Simulation summary

K13Na2Te in P-3m1 by r²SCAN (remark: the magnetic order is undecided) => absolute value of the spin polarization at E<sub>F</sub> 0.00 %